Simulation summary

formula	space group	method	result
Na3Al(HPO4)(PO4)(OH)	C2/m	r2SCAN shifted to the HSE06 gap	n (E ∥ b, λ = 589 nm) 1.52; refractive index (589 nm, 10° from c) 1.53; refractive index at 589 nm for light polarized at 17° to a 1.55
ThZrGe2O8	I-4m2, tetragonal	r2SCAN shifted to the HSE06 gap	refractive index at 589 nm (E ⊥ c) 1.91; real part of the refractive index for E ∥ c at 589 nm 1.99